Calculated properties

According to LDA, rhombohedral MnZnSe2 in R-3m (remark: not the ground state) has an average volume per atom of 18.2 Å^3/atom.